Relaxed structures from a DFT study of these cases:
- N on O's site with added F near the interface of amorphous Al2O3 on amorphous InGaZnO4
- N on O's site near the interface of amorphous Al2O3 on amorphous InGaZnO4

They can include metastable forms and reference structures, such as a clean host or a free molecule. Learned potentials proposed many of the starting structures, and made any amorphous part.

A periodic cell (Al52FGa20In20NO157Zn20, charge +4), relaxed in r2SCAN:
271
Lattice="11 0 0 0 11 0 0 0 25.6374" pbc="T T T"
Ga 8.319 3.684 0.201
O 0.271 9.872 0.197
O 7.497 9.474 0.266
In 2.502 3.86 0.469
Zn 6.956 0.304 0.703
Zn 3.533 0.606 0.695
O 5.659 7.163 0.716
Ga 5.736 5.259 0.976
In 9.376 9.056 0.952
O 8.911 5.25 1.098
In 10.883 6.093 1.073
In 3.523 7.42 1.079
O 5.809 3.248 1.169
O 1.366 7.666 1.16
Zn 10.919 2.84 1.513
O 3.827 5.246 1.456
O 9.01 2.564 1.576
O 0.409 0.937 1.654
O 3.315 9.954 1.739
O 3.035 2.209 1.755
Zn 1.452 9.609 1.763
O 0.796 4.422 2.154
O 8.795 10.55 2.413
O 6.06 0.583 2.461
O 9.618 7.523 2.462
Ga 5.965 2.395 2.721
O 6.291 5.448 2.821
Zn 8.39 5.799 2.891
Ga 10.375 0.245 2.956
O 4.081 7.579 3.099
Zn 4.344 4.766 3.311
Zn 8.959 2.81 3.447
Ga 2.874 2.093 3.549
O 0.395 9.689 3.463
In 4.091 9.792 3.622
O 0.925 6.593 3.836
Ga 10.665 7.963 3.909
O 4.607 2.851 3.993
Ga 0.597 4.771 3.996
In 7.288 10.772 3.969
O 7.168 2.794 4.077
O 9.694 4.509 4.114
In 5.972 7.17 4.054
O 5.963 9.237 4.181
Zn 2.714 6.958 4.309
O 10.18 1.403 4.388
O 1.693 3.2 4.437
O 2.916 0.514 4.55
O 7.907 6.569 4.794
O 3.676 5.369 5.016
Zn 1.453 10.192 5.034
O 2.792 8.794 5.088
O 8.55 9.929 5.369
Ga 5.892 2.589 5.554
O 6.448 0.839 5.718
Zn 0.199 2.727 5.718
O 10.447 8.056 5.713
In 8.566 4.72 5.89
O 0.687 4.857 6.051
O 5.443 7.186 6.107
In 9.587 0.468 6.233
In 8.419 8.012 6.346
In 2.664 4.148 6.411
Zn 3.03 0.952 6.646
O 6.675 4.017 6.586
O 0.569 10.73 6.645
O 4.263 2.617 6.747
O 9.409 2.735 6.651
Zn 5.305 5.4 6.667
Zn 0.197 6.57 6.72
In 3.827 8.251 6.802
O 1.571 2.4 7.131
O 4.197 10.393 7.174
O 9.217 6.144 7.315
O 1.613 7.722 7.541
In 6.415 10.734 7.48
O 7.101 8.768 7.741
Ga 0.717 9.344 7.835
O 3.777 5.296 7.889
O 8.461 0.423 7.957
In 8.104 2.507 8.445
O 6.185 1.727 8.648
Ga 4.496 2.421 8.613
O 10.101 9.04 8.674
In 0.392 2.949 8.796
O 4.146 8.269 8.852
O 3.389 1.018 9.13
Ga 3.91 10.175 9.099
Zn 9.301 5.64 9.197
O 9.534 3.741 9.285
O 1.936 9.724 9.269
Zn 2.229 7.72 9.436
In 6.25 8.063 9.508
O 10.996 1.109 9.618
Ga 3.939 5.361 9.735
O 5.753 10.204 9.679
In 9.435 10.801 9.752
O 1.715 3.948 9.972
Zn 1.701 0.423 10.15
O 4.357 3.544 10.064
O 8.187 7.202 10.11
O 10.878 6.482 10.176
Ga 9.898 7.996 10.241
O 8.18 1.32 10.443
O 7.237 4.503 10.376
O 5.277 6.443 10.491
Zn 6.285 0.91 10.562
O 2.73 6.471 10.724
Ga 2.894 3.01 11.163
O 9.861 9.456 11.337
N 7.724 4.099 11.401
In 1.053 5.314 11.585
O 2.176 1.427 11.666
O 3.544 9.292 11.746
In 9.303 2.328 11.844
Ga 4.267 7.436 11.833
Zn 7.593 6.901 11.971
O 5.276 1.119 12.137
O 10.701 3.719 12.234
O 6.022 8.11 12.303
O 2.847 4.293 12.421
O 7.868 4.958 12.374
Zn 4.97 10.267 12.635
O 10.265 0.784 12.899
Ga 1.074 1.174 13.12
Ga 9.947 9.239 13.214
O 8.486 8.001 13.321
Ga 2.402 9.006 13.286
O 7.881 2.173 13.441
O 3.368 7.266 13.408
O 0.606 8.31 13.4
Ga 5.979 2.025 13.565
O 5.838 3.855 13.623
O 0.518 5.637 13.593
Zn 4.032 4.489 13.837
O 1.773 10.697 13.862
Ga 6.827 8.479 14.024
Al 0.03 4.011 14.053
O 6.287 10.243 14.112
Al 7.679 4.022 14.241
O 1.03 2.556 14.259
Al 0.607 7.005 14.649
O 9.443 3.79 14.819
O 9.597 10.031 14.814
In 9.271 1.115 14.899
O 7.434 5.667 15.002
O 3.291 9.207 15.019
O 5.24 1.498 15.232
Al 3.729 7.497 15.288
O 5.75 7.665 15.342
O 4.184 5.718 15.376
F 7.233 3.058 15.588
O 2.019 6.796 15.643
Al 2.126 10.402 15.641
Al 6.133 0.029 15.704
O 3.142 3.473 15.691
O 10.229 7.227 15.711
Al 1.431 2.535 16.037
O 0.703 4.285 16.015
Al 5.856 5.811 15.953
Al 2.433 5.1 16.101
Al 8.61 6.527 16.113
O 2.292 1.023 16.231
O 7.755 0.454 16.256
O 8.196 8.328 16.31
Al 9.933 8.978 16.256
O 0.658 9.591 16.315
Al 4.656 2.82 16.39
O 10.562 1.912 16.461
Al 9.843 3.591 16.714
O 5.566 9.817 16.84
O 5.663 4.238 16.925
Al 6.58 8.314 17.002
O 8.906 5.104 17.18
O 3.992 7.669 17.319
O 6.766 6.494 17.387
O 2.827 10.192 17.617
O 8.189 2.795 17.705
Al 7.274 4.245 17.689
O 2.539 5.229 17.848
Al 7.921 1.123 17.89
O 4.364 1.923 17.856
Al 4.252 9.308 17.889
O 1.612 2.591 17.999
Al 1.101 9.592 18.028
Al 2.693 1.07 18.089
Al 2.785 6.881 18.369
O 10.201 9.077 18.363
O 10.437 3.53 18.502
Al 10.933 1.77 18.621
O 1.435 7.976 18.585
O 6.498 0.513 18.72
O 9.412 0.71 18.724
Al 1.199 4.298 18.657
O 0.958 0.198 18.788
O 6.803 8.553 18.771
O 0.161 5.751 18.878
Al 9.486 5.053 19.205
Al 7.25 6.808 19.181
Al 10.752 7.432 19.229
O 8.999 6.863 19.292
Al 5.137 1.541 19.446
O 7.457 4.84 19.358
Al 9.505 10.208 19.613
O 4.586 9.369 19.675
O 3.409 0.909 19.841
Al 6.413 9.997 19.856
O 3.49 6.742 19.975
O 1.932 4.226 20.338
O 0.492 1.889 20.419
O 5.959 2.872 20.414
O 5.983 6.465 20.403
O 8.046 10.17 20.546
Al 1.003 0.176 20.689
Al 6.162 4.688 20.779
Al 4.853 7.799 20.78
O 5.613 0.411 20.947
O 9.767 4.701 20.929
O 2.134 9.778 20.854
O 0.135 7.491 20.964
O 10.514 10.269 21.016
Al 3.797 10.527 20.951
Al 2.965 5.478 21.081
Al 1.318 2.988 21.456
O 6.192 8.849 21.533
O 4.398 4.611 21.693
Al 1.694 8.161 21.746
Al 6.561 1.776 21.757
Al 0.057 5.788 21.778
O 3.612 8.208 22.043
O 8.235 2.324 22.229
O 1.818 6.272 22.155
Al 7.629 9.62 22.166
O 7.198 4.851 22.294
Al 8.88 4.158 22.388
O 0.992 0.445 22.528
O 2.697 2.437 22.499
O 0.444 3.967 22.596
Al 10.638 10.185 22.82
O 3.893 10.932 22.772
Al 4.127 3.374 22.928
O 9.092 9.049 22.986
O 7.11 0.113 23.135
O 5.589 2.381 23.139
O 9.806 5.941 23.064
Al 2.472 0.83 23.295
O 0.8 8.827 23.26
Al 6.591 5.758 23.685
O 5.043 6.465 23.727
Al 9.272 7.433 23.736
Al 4.142 7.923 23.663
Al 8.494 1.42 23.76
Al 5.374 10.846 23.761
O 9.961 0.459 24.15
O 9.31 3.595 24.188
O 7.585 7.156 24.233
Al 0.082 3.925 24.273
O 5.34 9.142 24.284
O 4.038 3.472 24.711
O 2.832 8.038 24.821
O 2.158 0.52 24.967
Al 5.696 2.634 25.025
Al 1.037 8.355 24.982
O 6.679 4.576 25.051
O 7.485 1.948 25.155
O 1.006 5.119 25.191
O 10.269 7.621 25.205
Al 6.51 8.196 25.213
O 5.192 0.81 25.273
O 0.595 2.556 25.285
Al 0.421 0.708 25.41

A periodic cell (Al52FGa20In20NO157Zn20, charge +4), relaxed in r2SCAN:
271
Lattice="11 0 0 0 11 0 0 0 25.6374" pbc="T T T"
O 0.278 9.886 0.202
Ga 8.291 3.705 0.251
O 7.505 9.486 0.254
In 2.513 3.873 0.466
Zn 6.979 0.32 0.683
Zn 3.547 0.611 0.702
O 5.661 7.181 0.706
In 9.38 9.07 0.95
Ga 5.738 5.281 0.97
O 8.918 5.269 1.099
In 10.892 6.114 1.088
In 3.53 7.446 1.075
O 5.839 3.268 1.159
O 1.371 7.682 1.156
O 3.834 5.263 1.449
Zn 10.93 2.855 1.528
O 9.023 2.578 1.587
O 0.423 0.953 1.666
O 3.312 9.959 1.741
O 3.049 2.223 1.753
Zn 1.447 9.613 1.777
O 0.801 4.439 2.162
O 6.07 0.599 2.441
O 8.798 10.568 2.403
O 9.614 7.54 2.468
Ga 5.954 2.404 2.712
O 6.295 5.478 2.817
Zn 8.386 5.825 2.897
Ga 10.375 0.259 2.959
O 4.072 7.594 3.1
Zn 4.347 4.787 3.306
Ga 2.861 2.108 3.547
Zn 8.954 2.823 3.462
O 0.386 9.701 3.473
In 4.068 9.802 3.636
O 0.912 6.613 3.826
Ga 10.65 7.978 3.927
O 4.598 2.865 3.985
Ga 0.587 4.791 4.003
In 7.284 10.787 3.957
O 7.157 2.814 4.063
O 9.68 4.534 4.113
In 5.965 7.197 4.061
O 5.95 9.264 4.172
Zn 2.702 6.972 4.308
O 10.173 1.417 4.389
O 1.679 3.208 4.444
O 2.893 0.527 4.544
O 7.898 6.601 4.806
O 3.666 5.383 5.005
O 2.768 8.804 5.096
Zn 1.431 10.205 5.056
O 8.545 9.937 5.356
Ga 5.888 2.616 5.544
O 6.461 0.869 5.714
Zn 0.176 2.754 5.734
O 10.447 8.065 5.735
In 8.552 4.748 5.892
O 0.677 4.877 6.044
O 5.416 7.228 6.108
In 9.564 0.482 6.228
In 2.651 4.16 6.4
In 8.415 8.031 6.37
Zn 3.009 0.98 6.633
O 9.377 2.751 6.635
O 6.65 4.056 6.556
Zn 5.29 5.437 6.65
O 4.249 2.632 6.733
O 0.535 10.73 6.665
Zn 0.196 6.579 6.758
In 3.789 8.268 6.823
O 1.547 2.413 7.142
O 4.17 10.435 7.154
O 9.214 6.154 7.327
In 6.4 10.768 7.473
O 1.609 7.724 7.589
O 7.107 8.816 7.757
Ga 0.689 9.333 7.849
O 3.759 5.305 7.864
O 8.469 0.439 7.974
In 8.123 2.515 8.454
O 6.194 1.786 8.637
Ga 4.492 2.459 8.598
O 10.08 9.021 8.707
In 0.401 2.927 8.838
O 4.132 8.345 8.859
O 3.373 1.073 9.143
Ga 3.884 10.235 9.076
Zn 9.28 5.639 9.215
O 9.543 3.745 9.286
O 1.904 9.767 9.263
Zn 2.269 7.8 9.527
In 6.255 8.172 9.551
O 5.732 10.3 9.633
O 10.974 1.125 9.737
Ga 3.972 5.399 9.699
In 9.427 10.78 9.767
O 1.715 3.926 10.013
O 4.373 3.58 10.054
O 8.155 7.157 10.13
Zn 1.701 0.421 10.207
O 10.869 6.466 10.21
Ga 9.853 7.959 10.275
O 7.232 4.394 10.43
O 5.318 6.496 10.367
Zn 6.279 0.974 10.538
O 8.186 1.302 10.488
O 2.769 6.455 10.734
Ga 2.935 3.018 11.179
N 7.707 3.969 11.449
O 9.784 9.421 11.366
In 1.078 5.299 11.589
O 2.227 1.43 11.7
O 3.465 9.306 11.701
In 9.332 2.256 11.902
Zn 7.378 6.763 11.932
Ga 4.337 7.38 11.872
O 6.001 8.439 12.071
O 5.32 1.139 12.153
O 10.679 3.701 12.271
O 7.921 4.84 12.4
O 2.901 4.281 12.454
Zn 5.007 10.242 12.464
F 5.58 6.067 12.839
O 10.303 0.757 12.948
Ga 1.117 1.173 13.14
Ga 9.884 9.065 13.21
O 8.385 7.852 13.29
Ga 2.415 9.036 13.273
O 3.34 7.332 13.417
O 0.608 8.286 13.362
Ga 6.036 1.888 13.648
O 0.554 5.606 13.59
O 7.934 2.148 13.669
Zn 4.271 4.673 13.654
O 5.952 3.7 13.904
Ga 6.757 8.488 13.905
O 1.77 10.692 13.902
Al 0.033 3.999 14.079
O 6.289 10.255 14.102
Al 7.741 4.013 14.183
O 1.025 2.544 14.283
Al 0.673 6.993 14.607
O 9.551 9.895 14.788
In 9.395 0.978 14.944
O 9.42 3.822 14.861
O 7.489 5.575 15.046
O 3.293 9.207 15.06
O 5.354 1.455 15.347
Al 3.722 7.49 15.291
O 5.796 7.629 15.298
O 4.185 5.696 15.366
O 10.285 7.217 15.645
O 2.033 6.775 15.653
Al 2.131 10.393 15.671
Al 6.193 10.944 15.736
O 3.122 3.433 15.759
Al 5.872 5.762 15.879
O 0.687 4.275 16.019
Al 8.712 6.483 16.035
Al 1.453 2.534 16.055
Al 2.466 5.072 16.082
O 7.826 0.356 16.259
O 2.302 1.014 16.264
Al 9.939 8.927 16.272
O 0.633 9.613 16.334
Al 4.639 2.777 16.387
O 8.24 8.202 16.395
O 10.589 1.896 16.465
Al 9.846 3.59 16.696
O 5.808 4.104 16.714
O 5.592 9.745 16.846
Al 6.585 8.22 16.992
O 8.112 2.832 17.249
O 8.962 5.157 17.207
O 3.979 7.65 17.302
O 6.663 6.379 17.424
Al 7.302 4.351 17.638
O 2.819 10.184 17.646
Al 7.914 1.187 17.818
O 2.535 5.22 17.841
O 4.338 1.963 17.902
Al 4.245 9.283 17.87
O 1.583 2.594 18.027
Al 1.088 9.594 18.048
Al 2.687 1.077 18.115
Al 2.768 6.874 18.356
O 10.185 9.094 18.385
O 10.366 3.514 18.499
Al 10.934 1.787 18.639
O 1.413 7.968 18.584
O 6.504 0.556 18.665
O 9.368 0.809 18.734
Al 1.195 4.306 18.656
O 0.925 0.2 18.798
O 6.793 8.506 18.759
O 0.157 5.75 18.884
Al 9.491 5.056 19.211
Al 7.243 6.788 19.191
O 8.985 6.85 19.337
Al 10.733 7.435 19.253
O 7.494 4.752 19.35
Al 5.135 1.538 19.464
Al 9.497 10.274 19.6
O 4.585 9.349 19.651
Al 6.409 9.986 19.809
O 3.378 0.903 19.861
O 3.487 6.737 19.961
O 1.924 4.234 20.341
O 0.488 1.9 20.431
O 5.979 6.406 20.388
O 5.981 2.827 20.457
O 8.03 10.188 20.511
Al 1.008 0.184 20.694
Al 6.167 4.636 20.79
Al 4.867 7.776 20.759
O 2.121 9.766 20.845
O 5.594 0.371 20.894
O 9.793 4.709 20.933
Al 3.798 10.502 20.941
O 0.128 7.487 20.984
O 10.495 10.306 21.015
Al 2.971 5.478 21.076
Al 1.327 2.992 21.462
O 6.215 8.805 21.495
O 4.399 4.598 21.682
Al 1.695 8.165 21.748
Al 6.591 1.685 21.808
Al 0.069 5.786 21.795
O 3.624 8.212 22.026
Al 7.615 9.638 22.14
O 8.262 2.346 22.224
O 1.829 6.276 22.159
O 7.208 4.859 22.294
Al 8.883 4.179 22.365
O 1.002 0.447 22.526
O 2.702 2.442 22.507
O 0.454 3.97 22.609
Al 10.629 10.207 22.82
O 3.893 10.929 22.761
Al 4.138 3.371 22.927
O 7.032 0.126 23.048
O 9.082 9.072 22.982
O 5.599 2.387 23.143
O 9.801 5.919 23.09
Al 2.481 0.831 23.292
O 0.791 8.839 23.258
Al 6.594 5.772 23.676
O 5.038 6.457 23.715
Al 9.275 7.446 23.727
Al 4.143 7.92 23.651
Al 8.668 1.661 23.821
Al 5.367 10.84 23.759
O 9.998 0.511 24.168
O 9.325 3.515 24.196
O 7.586 7.171 24.22
Al 0.1 3.937 24.285
O 5.337 9.138 24.277
O 4.049 3.481 24.712
O 2.832 8.043 24.809
O 2.175 0.528 24.968
Al 5.702 2.63 25.016
Al 1.04 8.37 24.98
O 6.702 4.604 25.05
O 7.496 1.967 25.157
O 1.006 5.139 25.199
O 10.27 7.634 25.201
Al 6.518 8.21 25.206
O 5.2 0.812 25.272
O 0.625 2.576 25.301
Al 0.448 0.721 25.427

A periodic cell (Al52FGa20In20NO157Zn20, charge +4), relaxed in r2SCAN:
271
Lattice="11 0 0 0 11 0 0 0 25.6374" pbc="T T T"
O 7.519 9.513 0.222
O 0.282 9.907 0.199
Ga 8.319 3.713 0.294
In 2.524 3.893 0.475
Zn 7.013 0.331 0.726
Zn 3.569 0.618 0.698
O 5.704 7.192 0.71
In 9.383 9.085 0.941
Ga 5.762 5.286 0.979
In 3.557 7.463 1.043
O 8.958 5.275 1.148
O 5.888 3.251 1.169
In 10.938 6.136 1.157
O 1.392 7.719 1.153
O 3.867 5.289 1.386
O 9.085 2.586 1.601
Zn 10.997 2.881 1.602
O 0.442 0.959 1.687
O 3.327 9.968 1.731
O 3.136 2.231 1.75
Zn 1.455 9.653 1.784
O 0.924 4.464 2.142
O 8.763 10.607 2.359
O 6.026 0.551 2.487
O 9.543 7.598 2.479
Ga 5.922 2.379 2.724
O 6.272 5.432 2.835
Ga 10.338 0.291 2.955
Zn 8.462 5.8 2.963
O 4.108 7.611 3.055
Zn 4.302 4.795 3.277
Ga 2.894 2.068 3.538
Zn 8.97 2.867 3.474
O 0.369 9.741 3.463
In 4.146 9.811 3.603
O 0.808 6.649 3.733
Ga 10.61 8.03 3.919
O 4.605 2.887 4.018
Ga 0.888 4.778 4.028
In 5.993 7.153 4.036
In 7.308 10.754 3.98
O 7.16 2.771 4.051
O 9.78 4.523 4.132
Zn 2.624 7.068 4.154
O 1.481 2.936 4.269
O 5.974 9.209 4.297
O 10.037 1.374 4.413
O 2.991 0.496 4.545
O 2.932 5.167 4.565
O 7.902 6.543 4.856
O 2.797 8.809 5.047
Zn 1.48 10.22 5.01
O 8.623 9.895 5.327
Ga 5.952 2.571 5.545
O 6.478 0.816 5.716
Zn 0.281 2.632 5.695
O 10.519 8.089 5.742
O 5.01 6.731 5.834
In 8.738 4.723 5.93
O 0.734 4.803 6.074
In 9.602 0.43 6.274
In 8.497 8.006 6.357
In 2.747 4.21 6.461
Zn 3.059 0.959 6.627
O 0.603 10.737 6.644
O 4.34 2.659 6.739
O 6.919 3.825 6.672
Zn 0.273 6.547 6.685
In 3.841 8.18 6.73
O 9.67 2.685 6.838
Zn 5.616 5.335 6.983
O 1.689 2.42 7.141
O 4.177 10.35 7.15
O 9.366 6.166 7.315
O 1.648 7.706 7.517
O 6.929 8.688 7.502
In 6.377 10.704 7.465
Ga 0.731 9.318 7.801
O 3.863 5.253 7.936
O 8.403 0.421 7.962
F 6.787 6.01 8.343
In 8.01 2.545 8.389
Ga 4.463 2.403 8.618
O 6.14 1.684 8.69
In 0.236 2.984 8.651
O 10.098 9.061 8.658
O 4.152 8.179 8.783
O 3.411 0.963 9.133
Ga 3.91 10.102 9.069
Zn 9.13 5.673 9.194
O 9.38 3.769 9.345
In 6.258 7.886 9.32
O 1.945 9.692 9.257
Zn 2.232 7.673 9.406
O 10.962 1.144 9.573
O 5.762 10.104 9.633
In 9.422 10.82 9.75
Ga 3.976 5.363 9.792
Zn 1.678 0.458 10.04
O 1.55 3.891 9.964
O 4.275 3.518 10.074
O 10.843 6.473 10.16
O 8.193 7.279 10.15
Ga 9.925 8.011 10.234
Zn 6.25 0.817 10.53
O 8.143 1.279 10.508
O 7.07 4.421 10.477
O 5.263 6.458 10.62
O 2.701 6.438 10.718
Ga 2.773 3.004 11.114
O 9.874 9.464 11.344
N 7.582 4.049 11.483
In 0.989 5.3 11.544
O 2.131 1.394 11.635
O 3.558 9.292 11.757
In 9.258 2.328 11.852
Zn 7.512 6.945 11.943
Ga 4.25 7.452 11.874
O 5.359 1.038 12.189
O 10.586 3.759 12.285
O 2.824 4.262 12.407
O 7.793 4.972 12.42
O 5.989 8.149 12.435
Zn 5.101 10.152 12.619
O 10.231 0.807 12.924
Ga 1.057 1.176 13.1
Ga 9.943 9.162 13.199
O 8.499 7.913 13.349
Ga 2.419 9.053 13.285
O 3.336 7.281 13.439
O 0.633 8.317 13.374
Ga 6.005 1.95 13.614
O 0.544 5.631 13.584
O 7.886 2.244 13.677
O 5.856 3.784 13.832
Zn 3.99 4.423 13.844
O 1.753 10.719 13.889
Al 10.995 4.032 14.068
Ga 6.88 8.455 14.102
O 0.991 2.563 14.248
Al 7.695 4.085 14.162
O 6.369 10.226 14.175
Al 0.66 7.015 14.607
O 9.579 9.954 14.8
In 9.354 1.029 14.923
O 9.383 3.901 14.87
O 7.436 5.635 15.038
O 3.292 9.225 15.04
O 5.363 1.488 15.332
Al 3.712 7.499 15.301
O 4.16 5.702 15.373
O 5.755 7.621 15.381
O 3.135 3.463 15.682
O 2.014 6.802 15.668
O 10.281 7.247 15.669
Al 2.125 10.421 15.659
Al 6.204 10.978 15.767
Al 5.835 5.78 15.922
Al 1.405 2.54 16.028
O 0.692 4.293 16.003
Al 8.709 6.499 16.02
Al 2.423 5.101 16.101
O 2.302 1.048 16.246
O 7.834 0.397 16.278
O 8.187 8.229 16.324
Al 9.935 8.962 16.273
O 0.642 9.63 16.329
O 10.568 1.935 16.434
Al 4.637 2.785 16.39
Al 9.815 3.615 16.7
O 5.805 4.112 16.711
O 5.587 9.77 16.867
Al 6.559 8.224 17.03
O 8.947 5.188 17.204
O 8.104 2.865 17.27
O 3.961 7.672 17.314
O 6.653 6.375 17.465
O 2.815 10.214 17.628
Al 7.293 4.386 17.66
Al 7.918 1.221 17.839
O 2.536 5.228 17.849
O 4.328 1.988 17.903
Al 4.231 9.307 17.881
O 1.576 2.617 18.01
Al 1.087 9.616 18.041
Al 2.679 1.099 18.113
Al 2.759 6.889 18.372
O 10.171 9.117 18.364
O 10.362 3.535 18.497
O 1.409 7.993 18.587
O 6.502 0.58 18.664
O 9.375 0.837 18.743
Al 10.935 1.814 18.662
Al 1.192 4.319 18.673
O 0.927 0.223 18.792
O 6.809 8.518 18.774
O 0.159 5.768 18.872
Al 9.494 5.074 19.228
Al 7.251 6.798 19.223
O 8.992 6.869 19.347
Al 10.738 7.452 19.258
O 7.51 4.768 19.372
Al 5.134 1.555 19.474
Al 9.501 10.296 19.603
O 4.585 9.361 19.651
Al 6.41 10 19.822
O 3.376 0.917 19.856
O 3.49 6.743 19.966
O 0.502 1.922 20.433
O 1.923 4.25 20.352
O 5.98 6.413 20.403
O 5.995 2.835 20.464
O 8.035 10.214 20.513
Al 1.021 0.199 20.696
Al 6.171 4.643 20.817
Al 4.872 7.788 20.764
O 2.13 9.779 20.841
O 5.589 0.384 20.889
O 9.814 4.72 20.939
Al 3.804 10.519 20.95
O 0.144 7.497 20.984
O 10.507 10.322 21.011
Al 2.98 5.488 21.091
Al 1.332 3.007 21.485
O 6.227 8.819 21.48
O 4.406 4.601 21.688
Al 6.608 1.687 21.827
Al 0.083 5.801 21.812
Al 1.702 8.183 21.759
O 3.634 8.227 22.024
Al 7.624 9.65 22.144
O 8.281 2.361 22.239
O 1.841 6.292 22.169
O 7.221 4.872 22.306
Al 8.902 4.203 22.383
O 1.018 0.467 22.519
O 2.715 2.458 22.512
O 0.461 3.985 22.63
Al 10.639 10.231 22.828
O 3.903 10.944 22.768
Al 4.155 3.379 22.946
O 7.022 0.13 23.032
O 9.095 9.09 22.981
O 9.801 5.939 23.085
O 5.62 2.402 23.152
Al 2.491 0.848 23.302
O 0.798 8.858 23.259
Al 4.155 7.919 23.647
Al 6.611 5.78 23.696
O 5.048 6.455 23.706
Al 9.29 7.464 23.738
Al 8.71 1.709 23.846
Al 5.377 10.842 23.771
O 10.024 0.54 24.166
O 9.341 3.54 24.213
O 7.598 7.189 24.212
Al 0.116 3.962 24.316
O 5.345 9.136 24.271
O 4.069 3.476 24.724
O 2.837 8.052 24.791
O 2.183 0.545 24.974
Al 5.726 2.626 25.032
Al 1.044 8.383 24.989
O 6.734 4.619 25.072
O 7.526 1.972 25.174
O 1.01 5.18 25.204
O 10.283 7.643 25.21
Al 6.537 8.226 25.206
O 5.229 0.811 25.279
O 0.643 2.6 25.328
Al 0.46 0.746 25.449
